First-principles data

When trigonal Ga6P5As (P3m1) is calculated with DFT-PBEsol, the mean atomic volume is 20.5 Å^3/atom.